Simulation summary

Within GGA-PBEsol, AgAuGa4Pt2 (space group Pm, #6) (-1% (010) biaxial strain) is found to have a mean atomic volume of 16.4 Å³ per atom.